First-principles data

## Langmuir–Hinshelwood step ScBr* + H* → Sc* + HBr* on the Al/Sc-terminated (111) face of Al3Sc
harmonic transition-state theory on r²SCAN+rVV10//rev-vdW-DF2 results
remark: the same calculation in rev-vdW-DF2 missed its lab check on barriers; no saddle, and the path may rise further
log10 of the forward reaction rate per site in s⁻¹ at unit coverages and 200 °C: -20.8
log10 of the forward reaction rate per site in s⁻¹ at unit coverages and 300 °C: -14.6
log10 of the forward reaction rate per site in s⁻¹ at unit coverages and 400 °C: -10.3
log10 of the backward rate constant in site⁻¹ s⁻¹ at 300 °C and unit coverages: 11.0

## the aqueous oxidation of the Ge-Si bond of GeF3-SiH3 (a cluster model of SiGe) by HO2⁻, 3 further explicit waters, etchant at 1 mol/L, multistep oxidation
LC-ωPBE-D3(BJ)/SMD//B3LYP-D4 results
remark: this method missed its lab check
complexation free energy at 25 °C (reactant complex minus separated reactants): 27.0 kJ/mol
ΔG(intermediate) vs. separated reactants (bond broken, site left vacant, 25 °C): -109.0 kJ/mol
Gibbs energy of the second transition state relative to the separated reactants (Ge-O forms and O-O breaks, 25 °C): -19.3 kJ/mol
Gibbs free energy of the product complex relative to the separated reactants at 25 °C: -511.0 kJ/mol

## 3C-silicon carbide (F-43m), Zn_Si center, ground-state configuration in each charge state
DFT-r2SCAN results
remark: not checked against measurements
(−1/−2) defect level above the top of the valence band: 1.06 eV
pressure coefficient of the (-1/-2) charge transition level with respect to the valence band edge: 3 meV/GPa
pressure coefficient of the depth of the (-1/-2) charge transition level below the conduction band edge: -6 meV/GPa

## zinc blende AlN with Ca on 4.17% of the cation sites and Ta on 2.08% of the cation sites, stress-free, one quasi-random Al45Ca2TaN48 cell
DFT-PBEsol results
remark: not checked against measurements
unit-cell edge length a: 4.421 angstrom

## (Mg, Hf)-codoped w-AlN with Mg on 16.7% and Hf on 16.7% of cation sites, (0001) film, +2% epitaxial strain, one Al32Mg8Hf8N48 SQS supercell
DFT-r2SCAN results
remark: the same calculation in r2SCAN+rVV10 missed its lab check
high-frequency dielectric constant perpendicular to the c axis: 4.78
optical dielectric constant along the c-axis: 5.04

## reaction AlH(CH3)2* + TiBr4* → AlH(CH3)2Br* + TiBr3* on the Al-terminated Al3Ti(110) surface
optB88-vdW//rev-vdW-DF2 results
remark: this method puts whole depositions too far uphill; the program warned about an electronic state
reaction energy E_rxn, non-interacting separate adsorbates: 0.13 eV

## an intermediate of the gas-phase oxidative addition IrCp(CO) + SiH2Cl2 → IrH(SiHCl2)Cp(CO), triplet, with both the old and the new bonds, off the path
ωB97X-D3(BJ) results
silicon–hydrogen distance for the bond that the reaction cleaves: 1.62 angstrom
Mayer bond order of the Si–H bond broken in the reaction: 0.66
separation of the iridium and silicon atoms between which the reaction forms a bond: 2.36 angstrom
Mayer bond index of the Ir-Si bond that the reaction creates: 0.68
separation of the iridium and hydrogen atoms between which the reaction forms a bond: 2.03 angstrom
Mayer bond index of the Ir-H bond that the reaction creates: 0.20

## NH2/OH/NH-terminated amorphous Si2N2O (1.7, 3.4 and 3.4 groups/nm², respectively), reaction OH* + aniline → NHPh* + H2O, A = 1.18 nm² per cell
r²SCAN+rVV10 results
remark: one patch of a glass that a learned potential made; the slab has a lower form
d_TS(H–O) of the bond formed in the reaction: 1.07 angstrom
d_TS(Si–N) of the bond formed in the reaction: 1.94 angstrom
d_TS(N–H) of the bond cleaved in the reaction: 1.52 angstrom
d_TS(Si–O) of the bond cleaved in the reaction: 1.88 angstrom
lower bound on the saddle-point imaginary frequency: 537 cm^-1

## amorphous In2O3, H atom (neighbours In at 1.86 Å (which has 5 O), In at 1.93 Å (5 O); nearest O at 2.47 and 2.51 Å) at an O vacancy holding one H (charge 0; as H on metal; the missing O was bonded to 3 In; nearest metals In at 1.6 Å, In at 2.1 Å, In at 2.4 Å, In at 3.1 Å and In at 3.8 Å)
LAK on r²SCAN geometries results
remark: a learned potential made the glass; this form is never the stable one in HSE06
integrated s spin density within the atom's PAW sphere: 0.003 electrons

## bare silicon (001) wafer surface, 2×1 reconstructed, reaction Ge2H6(g) → Ge2H5* + H* (dissociative adsorption) at the two atoms of one dimer (bare Ge and bare Ge), A = 2.36 nm² per surface cell
HSE06-D3(BJ)//r²SCAN+rVV10 results
remark: not checked against measurements
adsorption energy of the reactant before it reacts (negative values mean binding): -0.92 eV
product energy referenced to the separated reactants: -2.31 eV

## cubic diamond (carbon), Sb_C center, total magnetization (μB): 0 for q = +1, 1 for q = 0
DFT-HSE06 results
configuration-coordinate difference ΔQ between the q = +1 and q = 0 equilibrium geometries: 1.12 amu^½ Å
maximum displacement of any atom between the q = +1 and q = 0 geometries: 0.09 angstrom

## gaseous AsCl(NHMe), name: chloro(methylamido)arsenic
ωB97M-V//ωB97X-D3(BJ) results
remark: not checked against measurements
adiabatic electron affinity (EA_a): 1.40 eV

## HCl-induced splitting of MoO2(OH)-OMoO2OH (MoO3 model cluster) at its Mo–O bond under aqueous conditions, 1 M pre-complexed etchant, +3 explicit H2O, new metal-ligand bond forms first
B3LYP-D4/C-PCM results
remark: this method missed its lab check; the metal has fewer neighbors than in many solids, so may react far more easily than its film; the metal may hold too few waters; ωB97M-V's barriers on metals are below measured ones; forms with a further bridge, which can be much lower, were left out
increase in Gibbs energy at 25 °C across the pair of points setting the barrier in ωB97M-V: 84.2 kJ/mol

## peroxo species hosting self-trapped holes (charge state +2) in amorphous In-Ga-Zn-O (cation composition 5:1:3), at most a few Å from an O site at E_VBM, starting coordination 1 × Zn (r = 1.89 Å) + 3 × In (r = 2.07, 2.24, 2.24 Å)
HISS results
remark: a learned potential made the glass; not checked against measurements, and a related check on crystals missed; a single hole may be bound too weakly; one site in one model
correlation energy U including structural relaxation: -0.83 eV

## Mg (P63/mmc), I3 (T2) stacking fault on (0001)
DFT-r2SCAN results
remark: not checked against measurements
planar fault energy: 56.5 mJ/m²
unrelaxed fault energy: 57.0 mJ/m²

## silicon, Fe_i center, charge +1, spin 3/2, about C3v symmetry, nucleus: Si with 4 Si at 2.35 to 2.36 Å, 4.53 Å from the atom with the most spin, mean of 3 alike
DD-PBE0 on HSE06 geometries results
remark: the isotropic part lacks core polarization
²⁹Si isotropic hyperfine coupling constant: -2.35 MHz
anisotropic part b of the silicon-29 hyperfine interaction (where A∥ = a + 2b): -0.38 MHz

## SiO2(101) (α-cristobalite, single SiOH: 4.9 nm⁻²), C atom (in C12H15Hf; bonded to H, 2 C and Hf; one of 8 alike) of the adsorbed product of the step O-Hf(MeCp)2(OMe)* → O-HfH(MeCp)2* + H2C=O (earlier: Hf(MeCp)2Me(OMe) binds at O-H and loses Me as CH4), surface coverage 0.61 nm⁻²
PBEsol ΔSCF on r²SCAN+rVV10 geometries results
remark: not checked against measurements; the product may have lower forms
core-level C 1s binding-energy shift (relative to C bonded to H, 2 C and Hf in gaseous Hf(MeCp)2Me(OMe), 1.42, 1.42 and 2.50 Å from its heavy neighbours): 0.40 eV

## the gas-phase reaction Se(OMe)2 + NH3 → Se(NH2)(OMe) + MeOH
ωB97M(2)//PBE0-D3(BJ) results
remark: not checked against measurements; the barrier from the reactants' complex may be much higher
single-step enthalpy barrier at 298 K from separated reactants: 138.3 kJ/mol

## non-crystalline InGaZnO4 formed by cooling at 3 kelvin per picosecond, 17 O atoms (those within 4 Å of the defect) at an O vacancy holding one H (charge -1; as H on metal; the missing O was bonded to 2 Ga and 2 Zn; nearest metals Zn at 1.3 Å, Zn at 1.6 Å, Ga at 2.3 Å, In at 2.8 Å and Ga at 3.2 Å)
DFT-r2SCAN results
remark: not checked against measurements; a learned potential made the glass; it may ionize in a larger cell; metals trap two of the electrons, and in HSE06 such forms are almost never as stable as charge +1; without the cell's charged background, about 0.2 eV higher per unit of positive charge
mean initial-state O 1s core-level shift (CLS) in binding energy vs. the same atoms without the defect: -0.16 eV

## AlAu (P21/m), Va_Au center, Au site at Wyckoff position 2e, nearest neighbor is Al at 2.61 Å, cell angle β = 92°
DFT-r2SCAN results
relaxation volume in a 240-site supercell: -7.8 Å^3
distance from the vacancy to the nearest Al atom: 2.43 angstrom

## (0001) surface of fluorinated α-Al2O3, 15.3 F atoms/nm², reaction Al* + 3 F* + iPrOH(g) → Al vacancy + AlF2(OiPr)(g) + HF(g) at a top Al atom (originally bonded to 3 O and 3 F), surface area of 1.37 nm² per cell
RPBE//r²SCAN+rVV10 results
remark: r2SCAN+rVV10 missed its lab check on which materials etch
overall reaction energy per removed atom: 2.98 eV

## amorphous 4:2:3 indium-gallium-zinc oxide, O atom (bonded to 3 In and 1 Zn at 1.97 to 2.20 Å), defect-free quenched configuration #1
DFT-r2SCAN results
remark: such values missed their lab check; a learned potential made the glass
nuclear quadrupole coupling constant C_Q of ¹⁷O: -1.68 MHz
EFG asymmetry parameter η: 0.42

## reaction SiCH3* → CH3* + Si* on Si-terminated tetragonal MoSi2(112)
harmonic transition-state theory on rev-vdW-DF2 results
remark: this method missed its lab check on barriers
log10 of the backward rate constant in site⁻¹ s⁻¹ at 300 °C and unit coverages: 0.3

## non-crystalline SiC hydrogenated to 42 at.% H (cell formula Si40C44H60), reaction Si-H + H2 → Si-H + H2 of one molecule with one Si-H bond, at one 1.5 Å bond picked as typical, with the attacked Si bonded to 1 H and 3 C, and the leaving H to 1 Si, at the transition state
r²SCAN+rVV10 results
remark: the glass is a bond-switching model; other bonds change too
wavenumber of the imaginary mode with the remaining glass immobilised: 1392 cm^-1
distance between the attacked Si and the leaving H: 1.77 angstrom
Si–H attack distance (target atom to the attacking atom of the molecule): 1.80 angstrom
H–H separation between the attacking and transferring atoms of the molecule: 1.01 angstrom
r(H···H) between the transferring and leaving atoms: 1.08 angstrom